r2SCAN+rVV10 with HSE06 band edges predicts that an I-4 Zr<sub>3</sub>Te(110)/I4/mmm Ba<sub>4</sub>Sb<sub>2</sub>O(001) stack (remark: this method failed a lab check: a barrier's change between two metals on one substrate) has an n-type Schottky barrier height of 0.07 eV and a p-type Schottky barrier height of 0.89 eV.

r2SCAN with HSE06 band edges predicts that CaSn<sub>3</sub> on Ge(100) (remark: this method failed its lab check) has an n-type Schottky barrier height of 0.36 eV and a p-type Schottky barrier height of 0.29 eV.

r2SCAN with hybrid band edges gives the GaN/Si<sub>0.7</sub>Tm<sub>0.3</sub>O<sub>1.85</sub> interface (remark: a learned potential made the glass; this method failed a lab check: barrier for electrons; 4f levels left out) an electron injection barrier of 3.386 eV.

r2SCAN with HSE06 band edges predicts that GdB<sub>2</sub> on AlN(10-10) (remark: this method failed its lab check; 4f levels left out) has an n-type Schottky barrier height of 2.89 eV and a p-type Schottky barrier height of 2.72 eV.

r2SCAN with HSE06 band edges predicts that HfSi on SiGe(110) has an n-type Schottky barrier height of 0.62 eV and a p-type Schottky barrier height of 0.41 eV.

r2SCAN+rVV10 with HSE06 band edges gives 1L-HfSe<sub>2</sub> contacted by Cd(0001) (remark: this method failed a lab check: a barrier's change between two contacts, against spectra) an n-type Schottky barrier height of 0.199 eV and a p-type Schottky barrier height of 0.938 eV.

r2SCAN with HSE06 band edges predicts that Pt<sub>2</sub>Ge on AlAs(001) (remark: this method failed a lab check: a barrier's change between two contacts on one III–V crystal; this method failed a lab check: a barrier's change between two nitrides or other such compounds on Si or Ge) has an n-type Schottky barrier height of 0.98 eV and a p-type Schottky barrier height of 1.01 eV.

r2SCAN with HSE06 band edges gives Sb on GaP(110) (remark: this method failed a lab check: a barrier's change between two contacts on one III–V crystal; this method failed a lab check: a barrier's change between two nitrides or other such compounds on Si or Ge) an n-type Schottky barrier height of 1.13 eV and a p-type Schottky barrier height of 1.11 eV.